Simulation summary

B2 WMo [Pm-3m, no. 221] by RPBE => theoretical band-gap energy 0.00 eV
LaPbAlNbO₆ [F-43m, no. 216], (111)-plane biaxial strain: -1% by GGA-PBE => theoretical band-gap energy 0.00 eV
GeC₃O₈ [C2, no. 5], same cell size and shape as SiC₃O₈ by HSE => theoretical band-gap energy 6.50 eV
yttrium trihydride [Fm-3m, no. 225], (001)-plane biaxial strain: +1.2% by GGA-PBE => theoretical band-gap energy 0.00 eV; vs expt.: unstrained YH3 (hexagonal, P-3c1): band gap = 2.6 eV
Hf₂CoIr₃Si₄ [C222, no. 21] by LDA => theoretical band-gap energy 0.00 eV
TaNbO₅ [I4mm, no. 107] by HSE => theoretical band-gap energy 2.65 eV
TaSi₃C₄ [Pm, no. 6], at 3 GPa by GGA-PBEsol => theoretical band-gap energy 0.00 eV
NbMoN₂ [P-6m2, no. 187], same cell size and shape as WMoN₂ by GGA-PBEsol => theoretical band-gap energy 0.00 eV
Zr2CN [R-3m], +1.5% biaxial strain in the (0001) plane, other dimensions held by r²SCAN => theoretical band-gap energy 0.00 eV
germanium monosulfide [Fm-3m, no. 225], same cell size and shape as GeSe by rSCAN => theoretical band-gap energy 0.38 eV; vs expt.: unstrained GeS (orthorhombic): band gap = 1.6 eV (indirect)
Ni2NBr [P3m1] by r²SCAN => theoretical band-gap energy 0.00 eV
NbWSe₃Te [P3m1, no. 156], (0001)-plane biaxial strain: +2% by vdW-DF => theoretical band-gap energy 0.00 eV
antimony trisulfide, two-dimensional crystal, in-plane εxx = εyy = +2.4% by HSE06@PBE => theoretical band-gap energy 1.78 eV
wurtzite silicon carbide, uniaxial strain ε = -2.25% along [11-20] by HSE06@PBE => theoretical band-gap energy 2.96 eV; vs expt.: unstrained SiC (2H, P63mc): band gap = 3.3 eV (indirect)
WHf2SiO8 [Pm] by r²SCAN (remark: doubtful: the gap is so narrow that the bands may be crossed or inverted) => theoretical band-gap energy 0.07 eV
CsKPtCl₃Br₃ [R3m, no. 160] by HSE06@PBE => theoretical band-gap energy 2.75 eV
CdMg₅Te₆ [C2, no. 5], uniaxial strain ε = -1% along [010] by HSE06@PBE => theoretical band-gap energy 0.94 eV
Cd₆HgTe₇ [R3m, no. 160], uniaxial strain ε = +3% along [0001] by RPBE => theoretical band-gap energy 0.27 eV
InAl₃O₆ [R32, no. 155], ordered R3 structure with 38% unlike-atom pairs by HSE06@PBE => theoretical band-gap energy 5.17 eV
SrCaZr₂O₆ [Fm-3m, no. 225] by HSE03 => theoretical band-gap energy 4.64 eV
lithium aluminide [Fd-3m, no. 227], same cell size and shape as LiGa by AM05 => theoretical band-gap energy 0.00 eV; vs expt.: unstrained LiAl (NaTl type, Fd-3m): band gap = 0 eV (metallic, no gap)
In₂GaYN₄ [Pm, no. 6], +2% [001] uniaxial strain, lateral dimensions fixed by r²SCAN => theoretical band-gap energy 0.95 eV
Al4SbAs3 [P-43m] by PBE0 => theoretical band-gap energy 2.15 eV
VWO₅ [I4mm, no. 107], at 2.5 GPa by GGA-PBEsol => theoretical band-gap energy 0.00 eV
LiH [Fm-3m], +2% uniaxial strain along [111] by PBE+D3(BJ) => theoretical band-gap energy 2.91 eV
AlTaO4 [P2/c] by HSE06@PBE => theoretical band-gap energy 5.45 eV
hexagonal gallium nitride, (0001) in-plane biaxial strain of +1.5%, no out-of-plane cell relaxation by HSE06@PBE => theoretical band-gap energy 2.96 eV; vs expt.: unstrained GaN (hexagonal, P63mc): band gap = 3.44 eV (298 K)
PdHgPb₄ [I422, no. 97] by GGA-PBE => theoretical band-gap energy 0.00 eV
Cd₃ZnSe₄ [P3m1, no. 156], (0001)-plane biaxial strain: -1.5% by TASK => theoretical band-gap energy 2.06 eV
BaSr₂Hf₃O₉ [P-3m1, no. 164] by HSE => theoretical band-gap energy 5.22 eV
CaBaZr2O6 [P4/mmm] by r²SCAN => theoretical band-gap energy 3.73 eV
Ge3Si2C3 [Pm] by GGA-PBEsol => theoretical band-gap energy 0.00 eV